DFT results

[r2SCAN on HSE06 geometries] MgO (Fm-3m), Sc on Mg's site next to a vacancy of Mg, charge +1, spin 1, about C2v symmetry, nucleus: O with 6 Mg at 2.07 to 2.13 Å, 2.95 Å from the atom with the most spin, mean of 2 alike (remark: HSE06, which gave the structure, may spread the hole too far): quadrupole coupling eQVzz/h of ¹⁷O = -0.79 MHz, net spin on the atom (in its Voronoi cell) = 0.037 electrons
[r2SCAN on HSE06 geometries] wurtzite ZnO (P63mc), Tc on Zn's site, charge +2, spin 1/2, about Cs symmetry, nucleus: O with 1 Tc at 1.84 Å and 3 Zn at 2.08 to 2.19 Å, 1.84 Å from the atom with the most spin (remark: the ground state is unsure): quadrupole coupling eQVzz/h of ¹⁷O = 3.12 MHz, net spin on the atom (in its Voronoi cell) = 0.093 electrons
[r2SCAN on HSE06 geometries] α-aluminum(III) oxide (R-3c), N-Zr pair (N_O–Zr_Al), charge -1, spin 1/2, about C1 symmetry, nucleus: O with 3 Al at 1.80 to 1.95 Å and 1 Zr at 2.09 Å, 2.09 Å from the atom with the most spin: quadrupole coupling eQVzz/h of ¹⁷O = 2.26 MHz, net spin on the atom (in its Voronoi cell) = 0.072 electrons
[r2SCAN on HSE06 geometries] monoclinic ZrO2 (P21/c), Sn on Zr's site, charge -1, spin 1/2, about C1 symmetry, nucleus: O with 3 Zr at 2.13 to 2.21 Å and 1 Sn at 2.32 Å, 2.32 Å from the atom with the most spin (remark: this charge is never the stable one): quadrupole coupling eQVzz/h of ¹⁷O = -1.11 MHz, net spin on the atom (in its Voronoi cell) = 0.086 electrons
[r2SCAN on HSE06 geometries] monoclinic hafnium(IV) oxide (P2_1/c), Sc-Sc pair (Sc_Hf–Sc_Hf), charge -1, spin 1/2, about C1 symmetry, nucleus: O with 3 Hf at 2.04 to 2.18 Å, 2.71 Å from the atom with the most spin (remark: this charge is never the stable one; the sign means little, as η is near 1): quadrupole coupling eQVzz/h of ¹⁷O = 1.33 MHz
[r2SCAN on HSE06 geometries] beta-gallium sesquioxide, Ti-vacancy pair (Ti_Ga–V_Ga), charge +1, spin 1/2, on the Ga site with 4 O at a mean 1.84 Å and the Ga site with 4 O at a mean 1.84 Å, about C2 symmetry, nucleus: O with 2 Ga at 1.87 to 2.03 Å and 1 Ti at 2.05 Å, 3.15 Å from the atom with the most spin, mean of 2 alike (remark: the ground state is unsure; may be spin-contaminated): quadrupole coupling eQVzz/h of ¹⁷O = -5.33 MHz, net spin on the atom (in its Voronoi cell) = -0.476 electrons
[r2SCAN on HSE06 geometries] monoclinic InGaZnO4 (indium gallium zinc oxide) (P2/m), Li-F pair (Li_Zn–F_i), Ga and Zn ordered in rows, charge -1, spin 1/2, about C1 symmetry, nucleus: O with 1 Ga at 1.86 Å and 2 Zn at 1.98 to 2.03 Å, 2.31 Å from the atom with the most spin: quadrupole coupling eQVzz/h of ¹⁷O = 3.68 MHz, net spin on the atom (in its Voronoi cell) = 0.231 electrons